Calculated properties

Pt7ZnSi2 [I4/mmm] / MACE-MPA-0 (machine-learned potential) / elastic constant C44 60.79 GPa / VRH Poisson's ratio 0.356 / speed of sound (longitudinal, polycrystalline) 4.141 km s⁻¹ / transverse elastic wave velocity in the polycrystal 1.960 km s⁻¹ / θD from elastic constants 263.4 K